Computed values

When the dissociation of adsorbed H₂O to adsorbed OH and H on Ir(211) with 1.6 preadsorbed acetylacetonate ligands per nm² (1.82 nm² cell, acac: acetylacetonate) is calculated with rev-vdW-DF2 (remark: the layer has a lower arrangement that the search missed; counts from the reactant's rearranged layer; the top may be too high, as its layer is in a higher form than the reactant's; the search may have missed a lower arrangement of the layer), the length of the breaking O-H bond in the transition state is 1.39 Å, the ν‡ (magnitude of the imaginary frequency, fixed slab) is 1143 cm-1, the net adsorbate charge at the transition state from Bader analysis is -0.16 e and the ZPE difference between transition state and initial state is -0.20 eV. We ran rev-vdW-DF2 on the reaction CH₃OH* → CH₃O* + H* on Ru(0001) precovered with 1.3 COD per nm² (1.59 nm² cell, cod: 1,5-cyclooctadiene) and found that its length of the breaking O-H bond in the transition state is 1.42 Å, its ν‡ (magnitude of the imaginary frequency, fixed slab) is 994 cm-1, its net adsorbate charge at the transition state from Bader analysis is -0.40 e and its ZPE difference between transition state and initial state is -0.23 eV.